Computed values

KNiRuBr6 in P312
functional: r2SCAN+U+rVV10
E(VB) − E(VB−1) in the spin channel of the valence-band maximum: 0.02 eV

CaYFe2O6 in Pmn21
functional: r2SCAN+U
E(VB) − E(VB−1) in the spin channel of the valence-band maximum: 0.20 eV

Ba2CrTaO6 in Fm-3m, No. 225
functional: r2SCAN+U
E(VB) − E(VB−1) in the spin channel of the valence-band maximum: 0.25 eV

Tl2MnZr2Te6 in C2/m, No. 12
functional: r2SCAN+rVV10
E(VB) − E(VB−1) in the spin channel of the valence-band maximum: 0.08 eV

calcite-type FeBO3 in R-3c, No. 167
functional: r2SCAN+U
E(VB) − E(VB−1) in the spin channel of the valence-band maximum: 0.33 eV

CuMnScSe3 in P21/m
functional: r²SCAN
E(VB) − E(VB−1) in the spin channel of the valence-band maximum: 0.24 eV

AmCm3(PO4)4 in Cm, No. 8
functional: r²SCAN
E(VB) − E(VB−1) in the spin channel of the valence-band maximum: 0.03 eV
ΔE to VB top of opposite spin: 0.01 eV

Rb2AgFeCl6 in Fm-3m, No. 225
functional: r2SCAN+U+rVV10
E(VB) − E(VB−1) in the spin channel of the valence-band maximum: 0.66 eV